monoclinic HfO2 [#14], complex of a Lu-for-Hf substitution and a Lu-for-Hf substitution (Lu_{Hf}–Lu_{Hf}), charge -1, spin 1/2, about C1 symmetry, nucleus: Lu with 7 O at 2.15 to 2.32 Å, part of the defect, 2.3 Å from the atom with the most spin
functional: DD-PBE0 on HSE06 geometries
remark: this charge is never the stable one; the isotropic part lacks core polarization
Fermi contact hyperfine coupling of ¹⁷⁵Lu: -28.8 MHz
anisotropic ¹⁷⁵Lu hyperfine constant b (A∥ = a + 2b): -0.67 MHz